Computed values

Calculations on surface-bound AlH₂F on aluminum-terminated Ni₂Al₃(101̄1) with detailed balance with unit sticking on optB88-vdW//rev-vdW-DF2 (remark: the same calculation in rev-vdW-DF2 missed its lab check on binding energies) yield a log10 of the desorption rate constant in s⁻¹ (200 °C) of -7.1, a log10 of the desorption rate constant in s⁻¹ (300 °C) of -2.9 and a log10 of the desorption rate constant in s⁻¹ (400 °C) of 0.0.